| compound | symmetry | system | method | result |
|---|---|---|---|---|
| MgLaRhSi<sub>2</sub> | I-4m2, #119 | - | r²SCAN | lattice constant a 4.168 Å; lattice constant c 10.85 Å |
| Sr2OBr2 | Ibam | S substituting for O, 1 in 6 | r²SCAN | lattice constant a 7.278 Å; lattice constant b 11.98 Å; lattice constant c 6.630 Å; mean distance from the doped site to its 4 nearest neighbours 2.797 Å; change in volume per atom 5.027 % |
| magnesium aluminate | Cmcm, #63 | Ti on the Al site (Ti<sub>Al</sub>), substitution level 1/12 | HSE | lattice constant a 2.789 Å; lattice constant b 9.206 Å; lattice constant c 9.406 Å; mean distance from the doped site to its 6 nearest neighbours 2.018 Å; change in volume per atom 1.647 % |
| rutile germanium dioxide | P4<sub>2</sub>/mnm, #136 | Pb on the Ge site (Pb<sub>Ge</sub>), Pb doping level: 6.25% | HSE | lattice constant a 4.447 Å; lattice constant c 2.894 Å; mean distance from the doped site to its 6 nearest neighbours 2.077 Å; change in volume per atom 2.862 % |
| KLaSiS<sub>4</sub> | P2<sub>1</sub>, #4 | - | r²SCAN | lattice constant a 6.622 Å; lattice constant b 6.682 Å; lattice constant c 8.705 Å |
| CaCu<sub>4</sub>As<sub>2</sub> | R-3m, #166 | Hg on the Cu site (Hg<sub>Cu</sub>) (next to 4 As and 6 Cu), substitution level 1/16 | r²SCAN | lattice constant a 4.135 Å; lattice constant c 23.08 Å; mean distance from the doped site to its 10 nearest neighbours 2.755 Å; change in volume per atom 2.664 % |
| Ga<sub>7</sub>P<sub>6</sub>As | R3, #146 | N on the P site (N<sub>P</sub>) (site 1 of 2), substitution level 1/12 | r²SCAN | lattice constant a 10.12 Å; lattice constant c 9.369 Å; mean distance from the doped site to its 4 nearest neighbours 2.038 Å; change in volume per atom -3.837 % |
| Rb<sub>2</sub>TiF<sub>5</sub> | P4/mmm, #123 | Ru on the Ti site (Ru<sub>Ti</sub>), substitution level 1/4 | r²SCAN | lattice constant a 6.254 Å; lattice constant c 3.964 Å; mean distance from the doped site to its 6 nearest neighbours 2.069 Å; change in volume per atom -0.203 % |
| Tl3TaS4 | I-43m | Mo substituting for Ta, 1 in 4 | r²SCAN | lattice constant a 7.727 Å; mean distance from the doped site to its 4 nearest neighbours 2.241 Å; change in volume per atom -0.745 % |
| Co<sub>2</sub>Al<sub>3</sub> | P-3m1, #164 | - | r²SCAN | lattice constant a 3.987 Å; lattice constant c 4.837 Å; density 4.959 g/cm³; mean distance to the nearest neighbour 2.403 Å; mean distance from Co to its 11 nearest neighbours 2.514 Å |
| Mo<sub>4</sub>GaTe<sub>4</sub>S<sub>4</sub> | I-4m2, #119 | - | GGA-PBEsol | lattice constant a 7.439 Å; lattice constant c 10.52 Å |
| Ti<sub>3</sub>As | I-4, #82 | vanadium on the Ti site (next to 2 As and 10 Ti), substitution level 1/24 | r²SCAN | lattice constant a 10.13 Å; lattice constant c 5.064 Å; mean distance from the doped site to its 12 nearest neighbours 2.906 Å; change in volume per atom -0.726 % |